* α-cristobalite SiO2(101) with 4.9 single silanols per nm², band of the Mo-O stretch of O bonded to Mo and Si (mixed with the Si-O stretch of O bonded to Mo and Si; one mode per cell) at the reacting site after the step O-MoCl4* + AlMe3 → O-MoMeCl3* + AlMe2Cl (earlier: MoCl5 binds at O-H and loses Cl as HCl), 1.6 nm² cell: rev-vdW-DF2 (remark: the product may have lower forms) mean length of the stretching bonds 1.808 Å